Simulation summary

[HSE06] (110) Al2SiS surface (I-42d), 11.7 Å thick layer: calculated smallest direct gap = 1.281 eV